Task: estimate the r2SCAN on HSE06 geometries result for the F-Hf pair (F_O–Hf_Al) in corundum (aluminum(III) oxide) (charge -1, spin 1/2, about C1 symmetry, nucleus: F with 1 Al at 1.76 Å and 1 Hf at 2.11 Å, part of the defect, 2.11 Å from the atom with the most spin).
Answer: N↑ − N↓ in the atom's Voronoi cell 0.066 electrons

Q: What does RPBE//rev-vdW-DF2 give for H transfer from adsorbed H2O to adsorbed acac, giving Hacac* + OH*, on Rh(100) (Hacac: acetylacetone (enol), acac: acetylacetonate)?
A: The activation barrier from reactants adsorbed at infinite separation is 0.52 eV.

Q: What does HSE06 give for the Al-Al pair (Al_Zr–Al_Zr) in monoclinic zirconium(IV) oxide (No. 14) (charge -1, spin 1/2, about C1 symmetry, nucleus: Zr with 7 O at 2.09 to 2.25 Å, 4.0 Å from the atom with the most spin) (remark: this charge is never the stable one)?
A: The e²qQ/h (⁹¹Zr) is -36.5 MHz, the quadrupolar asymmetry parameter ηQ is 0.52 and the N↑ − N↓ in the atom's Voronoi cell is 0.001 electrons.

Task: estimate the HSE06 result for H interstitial near the amorphous ZrO2/amorphous Al2O3 interface (0.3 Å into the amorphous Al2O3 from interface 2, bonded to 1 O at charge +1, bonded to 2 Zr at charge -1) (remark: one site in one model; the H stays a proton, with its electrons on the stack's own atoms; this method missed its lab check).
Answer: Fermi contact coupling of 91Zr at the atom carrying the most spin, charge state 0 -31.9 MHz